DFT results

[PET-OMAD-S (machine-learned potential)] CrB-type NbB (Cmcm), +3% shear strain between [001] and [010]: energy relative to the unstrained cell = 4.958 meV/atom, shear stress = 4.688 GPa
[SevenNet-0 (machine-learned potential)] LaLu3O6 (Pmn21, No. 31), under biaxial strain of +1% in the (100) plane: energy relative to the unstrained cell = 2.006 meV/atom, mean in-plane stress, positive in tension = 2.483 GPa
[DFT-LDA] Sb2Se2Te (R-3m, No. 166), uniaxial strain ε = -2% along [11-20]: energy relative to the unstrained cell = 2.285 meV/atom, uniaxial stress, positive in tension = -1.351 GPa
[DFT (PBEsol)] Ga4SiO8 (C2/m, No. 12), under biaxial strain of +1.5% in the (001) plane: energy relative to the unstrained cell = 4.831 meV/atom, mean in-plane stress, positive in tension = 4.880 GPa
[GFN1-xTB (tight binding)] In5P2As2Sb (Cm, No. 8), uniaxial strain ε = -0.8% along [100]: energy relative to the unstrained cell = 0.306 meV/atom, uniaxial stress, positive in tension = -0.432 GPa
[SevenNet-0 (machine-learned potential)] V3Mo5 (P4/mmm), -0.5% biaxial strain in the (001) plane: energy relative to the unstrained cell = 0.564 meV/atom, mean in-plane stress, positive in tension = -1.238 GPa
[OFR2] AlPS4 (I-4, No. 82), under biaxial strain of +0.5% in the (001) plane: energy relative to the unstrained cell = 0.021 meV/atom, mean in-plane stress, positive in tension = 0.108 GPa
[r2SCAN+D3(BJ)-ATM+SOC] Ba4Hf3O10 (I4/mmm, No. 139), under +2.25% shear between [100] and [001]: energy relative to the unstrained cell = 1.551 meV/atom, shear stress = 1.437 GPa